{"compound": "base-centered orthorhombic (BCO) titanium nickelide", "system": "a < c < b", "method": "RPBE", "lattice constant a [Å]": 2.965, "lattice constant b [Å]": 9.481, "lattice constant c [Å]": 4.047}
{"compound": "clean Mo(110) surface", "system": "reaction Mo(CO)6 → Mo(CO)5* + CO* at a full inhibitor layer of butanethiol (bound by BuSH → C4H9S* + ½ H2; 5.9 per nm²), less one molecule per cell,, 1.54 nm² supercell, gas pressure 10 Pa", "method": "transition-state theory on optB88-vdW//r²SCAN+rVV10", "remark": "not checked against measurements; a higher saddle may lie on the way; from a constrained structure, not a true saddle; the inhibitors move aside, over an unknown barrier; with estimated vibrations", "log10 of the reverse rate constant in s⁻¹ (250 °C)": 11.4, "log10 of the forward rate per site in s⁻¹, ignoring the reverse reaction (250 °C)": 4.2}
{"compound": "elemental silicon-I", "system": "Sn_Si–Cᵢ complex, -1 charge state, S = 1/2, symmetry close to Cs", "method": "HSE06", "remark": "probably depends on the cell's size", "net spin on all the C atoms [electrons]": 0.01, "net spin on all the Si atoms [electrons]": 0.96, "net spin on all the Sn atoms [electrons]": 0.03}
{"compound": "gas-phase reaction e + ReO₂ → ReO + O⁺ + 2e", "method": "CCSD(T)//ωB97X-D3(BJ)", "remark": "not checked against measurements; a ground state's spin is unsure; lacks the spin-orbit correction", "thermochemical threshold energy at 0 K [eV]": 20.31}